First-principles data

According to r²SCAN, orthorhombic Ti₅Ru in #65 (+1% [100] uniaxial strain) (remark: without LO-TO splitting) has a top optical phonon of 256 cm-1.
At the r²SCAN level, monoclinic Hf₂ZrIr₆Pt₃ in #12 (biaxial ε∥ = +0.75%, (001) plane) shows a longest distance from Zr to its first shell of neighbours of 2.841 Å and a strain normal to the (001) plane of -0.395 %.
According to HSE, rhombohedral Y₃GaAlN₅ in #160 has a mean electron mass of 0.24 m_e.
At the r2SCAN+rVV10 level, trigonal Ca₂CoO₃ in #164 (remark: doubtful: the run may have ended in a false, metastable or unconverged electronic or spin state) shows a density of states within about 0.2 eV of the Fermi level of 0.847 states/eV per atom and a spin polarisation near the Fermi level of -100 %.
According to PET-MAD-S 1.6 (machine-learned potential), monoclinic YNbS₄ in #13 has a bulk modulus of 79 GPa.
At the HSE03 level, tetragonal Sc₂NbVSi₂ in #115 shows a density of states within about 0.4 eV of the Fermi level of 0.480 states/eV per atom and a spin polarisation near the Fermi level of 16.74 %.
According to GGA-PBEsol, tetragonal TiRuRh₂ in #123 has a density of states within about 0.2 eV of the Fermi level of 1.061 states/eV per atom, a mean Fermi velocity of 3.978 10⁵ m/s, a shear modulus (Hill average) of 133.6 GPa, a Young's modulus (Hill average) of 343.1 GPa, an elastic constant C11 of 366.0 GPa and an elastic constant C12 of 229.5 GPa.
According to r²SCAN, rhombohedral Mg₂Hg₅Te₇ in #160 has a lattice constant a of 4.633 Å, a lattice constant c of 79.12 Å, a density of 6.587 g/cm³ and a mean distance to the nearest neighbour of 2.829 Å.